{"compound": "Ga3InSe4", "space_group": "P3m1, no. 156", "method": "PBE+D3(BJ)", "lattice parameter a [Å]": 3.833, "cell length c [Å]": 16.19, "ρ_calc [g/cm^3]": 5.159, "mean nearest-neighbour (NN) spacing [Å]": 2.517}
{"compound": "SnPdLa", "space_group": "F-43m, no. 216", "method": "r2SCAN+rVV10", "volume [Å3/atom]": 26.6}
{"compound": "beta-trisilicon tetranitride", "system": "+2.25% (11-20) biaxial strain, out-of-plane dimension fixed", "method": "GFN1-xTB (tight binding)", "hole effective mass mh* harmonically averaged over directions [m0]": 1.726, "E_strain [meV atom⁻¹]": 15.81, "average in-plane normal stress (+ tensile, − compressive) [GPa]": 9.473}
{"compound": "AlB3N4", "space_group": "Imm2, no. 44", "method": "PBE+D3(BJ)", "lattice parameter a [Å]": 2.638, "length of lattice vector b [Å]": 13.25, "cell length c [Å]": 4.705, "ρ_calc [g/cm^3]": 2.330, "mean nearest-neighbour (NN) spacing [Å]": 1.499, "shortest N–X distance (X in the first shell) [Å]": 1.366}
{"compound": "sodium lanthanum titanate (NaLaTi2O6)", "space_group": "P4/mmm, no. 123", "system": "P = 12 GPa", "method": "PET-OMAD-S (machine-learned potential)", "Hill-averaged shear modulus GH [GPa]": 114.5, "E_VRH [GPa]": 295.8, "c11 [GPa]": 431.4, "c12 [GPa]": 116.0, "c13 [GPa]": 145.0, "c33 [GPa]": 462.7}
{"compound": "RuTiO3", "space_group": "R-3, no. 148", "method": "r2SCANh", "calculated band gap Eg [eV]": 1.29}
{"compound": "TiVO4", "space_group": "I-4m2", "method": "DFT (PBE)", "density of states within about 0.2 eV of the Fermi energy [states/eV per atom]": 0.500, "DOS spin polarization near EF [%]": 94.13, "maximum site-projected spin moment [μ_B]": 0.954}
{"compound": "Ti2NbHfO8", "space_group": "Cmm2, no. 35", "system": "P = 2.5 GPa", "method": "r2SCAN meta-GGA", "total magnetic moment per atom [μB/atom]": 0.09}